First-principles data

When orthorhombic Ba2Co3N2 [Cmce] is calculated with r2SCAN meta-GGA, the atomic volume is 19.6 Å³/atom.
We ran r2SCAN meta-GGA on Ta7In [Cmmm] and found that its theoretical VBM–CBM gap is 0.00 eV.